DFT results

When the (11-20) surface of NaLiCl2 [R-3m] (11.3 Å film) is calculated with DFT-PBEsol, the surface formation energy is 0.3 J/m2.
We ran DFT-PBE on the WHfO$_{4}$(010) surface [#65] (10.5 Å thin film) and found that its surface formation energy is 0.9 J/m2.
When the (110) surface of MgTaN2 [P4/mmm] (6.5 Å film) is calculated with PET-OMAD-S (machine-learned potential), the surface formation energy is 1.2 J/m2.
When the tetragonal Pt$_{2}$Si(100) surface (3.9 Å thin film) is calculated with DFT-PBEsol, the surface formation energy is 1.8 J/m2.
We ran DFT-PBE on the GeSiCSn(11$\bar{2}$0) surface [#160] (7.5 Å thin film) and found that its surface formation energy is 1.1 J/m2.
We ran DFT-PBEsol on the NiSi(100) surface [#59] (17.7 Å thin film) and found that its surface formation energy is 1.8 J/m2.
When the PtAg$_{3}$(111) surface [#221] (9.3 Å thin film) is calculated with DFT-PBE (remark: doubtful: it includes the strain energy of another functional's geometry), the surface formation energy is 0.9 J/m2.
When the NiCoFe(11$\bar{2}$0) surface [#156] (6.3 Å thin film) is calculated with EAM (force field), the surface formation energy is 2.0 J/m2.
We ran PET-OMat-S (machine-learned potential) on the B1 YS(001) surface (21.8 Å thin film) and found that its surface formation energy is 0.4 J/m2.
We ran DFT-PBE on the (110) surface of Mg3La [Fm-3m] (10.5 Å film) (remark: doubtful: it includes the strain energy of another functional's geometry) and found that its surface formation energy is 0.8 J/m2.
When the TaN(10$\bar{1}$0) surface [#189] (12.0 Å thin film) is calculated with DFT-PBE (remark: doubtful: it includes the strain energy of another functional's geometry), the surface formation energy is 2.9 J/m2.
We ran SevenNet-l3i5 (machine-learned potential) on the (11-20) surface of NiAs-type NiTe [P63/mmc] (4.0 Å film) and found that its surface formation energy is 0.3 J/m2.
When the K2NiF4-type ZrBa$_{2}$S$_{4}$(100) surface (12.3 Å thin film) is calculated with DFT (LDA) (remark: doubtful: it includes the strain energy of another functional's geometry), the surface formation energy is 0.6 J/m2.
We ran PW91 on the CuPt-ordered AlInP$_{2}$(11$\bar{2}$0) surface [#160] (8.0 Å thin film) (remark: doubtful: it includes the strain energy of another functional's geometry) and found that its surface formation energy is 0.7 J/m2.
When the SnOS(001) surface [#198] (5.7 Å thin film) is calculated with DFT-PBEsol, the surface formation energy is 0.4 J/m2.
When the TiHfO$_{4}$(100) surface [#12] (10.3 Å thin film) is calculated with DFT-PBEsol (remark: doubtful: it includes the strain energy of another functional's geometry), the surface formation energy is 1.1 J/m2.
When the AgYTe$_{2}$(100) surface [#113] (10.4 Å thin film) is calculated with MACE-MPA-0 (machine-learned potential), the surface formation energy is 0.4 J/m2.
When the Ni$_{2}$CaSi(10$\bar{1}$0) surface [#194] (10.3 Å thin film) is calculated with DFT-PBEsol, the surface formation energy is 1.8 J/m2.
When the Al$_{2}$Ti(001) surface [#141] (6.0 Å thin film) is calculated with EAM (force field), the surface formation energy is 1.1 J/m2.
When the AlIn$_{2}$Sc$_{2}$N$_{5}$(100) surface [#12] (18.3 Å thin film) is calculated with DFT-PBEsol, the surface formation energy is 2.7 J/m2.
When the hcp Zr(0001) surface (12.9 Å thin film) is calculated with ADP (force field), the surface formation energy is 0.9 J/m2. In experiments on Zr (α (hcp), P63/mmc), the mean surface energy is 1.9 J/m².
We ran DFT-PBEsol on the ZrN(10$\bar{1}$0) surface [#194] (11.1 Å thin film) (remark: doubtful: it includes the strain energy of another functional's geometry) and found that its surface formation energy is 2.5 J/m2.
We ran RPBE on the (111) surface of K [Im-3m] (13.6 Å film) (remark: doubtful: it includes the strain energy of another functional's geometry) and found that its surface formation energy is 0.1 J/m2. As measured, K (Im-3m) has a mean surface energy of 0.12 J/m².
We ran DFT (LDA) on the Al$_{2}$YN$_{3}$(110) surface [#36] (15.0 Å thin film) (remark: doubtful: it includes the strain energy of another functional's geometry) and found that its surface formation energy is 1.9 J/m2.